Simulation summary

We ran PET-OMat-S (machine-learned potential) on PdPtLa₂P₂ (No. 187) (biaxial ε∥ = +1%, (0001) plane) and found that its softest optical mode frequency at q = 0 (negative if unstable) is 66.57 cm⁻¹.
When IrTi₅ (No. 65) is calculated with DFT-r2SCAN, the softest optical mode frequency at q = 0 (negative if unstable) is -131.6 cm⁻¹.
We ran SevenNet-0 (machine-learned potential) on A15 V₃Sb and found that its softest optical mode frequency at q = 0 (negative if unstable) is 89.52 cm⁻¹.
We ran DFT (LDA) on CrB-type ScSi (No. 63) and found that its softest optical mode frequency at q = 0 (negative if unstable) is 190.1 cm⁻¹.
We ran DFT-PBEsol on B4 MgSe and found that its softest optical mode frequency at q = 0 (negative if unstable) is 53.86 cm⁻¹, its average κL at 300 K is 16.11 W m⁻¹ K⁻¹, its lattice thermal conductivity perpendicular to the c axis at 300 K is 15.23 W m⁻¹ K⁻¹, its c-axis lattice thermal conductivity at 300 K is 17.88 W m⁻¹ K⁻¹ and its lattice thermal conductivity (κxx + κyy + κzz)/3 at 300 K with one isotope per element is 17.20 W m⁻¹ K⁻¹.
When Ga₂In₂Ba (No. 139) (biaxial ε∥ = +3.6%, (110) plane) is calculated with PET-MAD-S 1.6 (machine-learned potential), the softest optical mode frequency at q = 0 (negative if unstable) is 59.08 cm⁻¹.
When PbGe₃ (No. 160) (lattice parameters set to SnGe₃ values) is calculated with DFT-r2SCAN, the softest optical mode frequency at q = 0 (negative if unstable) is 25.15 cm⁻¹.
When In₂O₃ (No. 12) (uniaxial strain ∥ [100]: +1.5%) is calculated with PET-OMAD-S (machine-learned potential), the softest optical mode frequency at q = 0 (negative if unstable) is 65.60 cm⁻¹.
We ran SevenNet-l3i5 (machine-learned potential) on B4PAs2Sb (R3m) (+0.5% biaxial strain in the (11-20) plane) and found that its softest optical mode frequency at q = 0 (negative if unstable) is 79.35 cm⁻¹.
When Li₃SbS₄ (No. 215) (biaxial ε∥ = +0.5%, (001) plane) is calculated with DFT-r2SCAN, the softest optical mode frequency at q = 0 (negative if unstable) is 125.8 cm⁻¹, the average ε∞ is 4.159 and the mean long-wavelength refractive index is 2.039.
When Zn₃PbSSe₃ (No. 25) is calculated with DFT-r2SCAN, the softest optical mode frequency at q = 0 (negative if unstable) is 22.88 cm⁻¹, the average ε∞ is 6.968 and the mean long-wavelength refractive index is 2.640.
When GaSc₃O (No. 221) (lattice parameters set to Sc₃AlO values) is calculated with DFT-r2SCAN, the softest optical mode frequency at q = 0 (negative if unstable) is 136.1 cm⁻¹.
We ran PET-MAD-S 1.6 (machine-learned potential) on WC-type MoP and found that its softest optical mode frequency at q = 0 (negative if unstable) is 341.8 cm⁻¹.
We ran DFT-r2SCAN on TiO₂ (No. 14) and found that its softest optical mode frequency at q = 0 (negative if unstable) is 10.16 cm⁻¹.
We ran DFT-PBEsol on InAsO₄ (No. 63) and found that its softest optical mode frequency at q = 0 (negative if unstable) is 85.32 cm⁻¹, its average ε∞ is 3.796 and its mean long-wavelength refractive index is 1.948.
We ran MACE-MPA-0 (machine-learned potential) on NiB₄ (No. 166) (biaxial ε∥ = -2%, (0001) plane) and found that its softest optical mode frequency at q = 0 (negative if unstable) is 212.7 cm⁻¹.